First-principles data

DFT (LDA) run on PtSnS₃Se (Pm), vanadium dopant on a tin site, 1/4 substitution finished: total spin magnetic moment of the cell = 1.077 Bohr magnetons, largest single-site spin moment (m_max) = 1.295 Bohr magnetons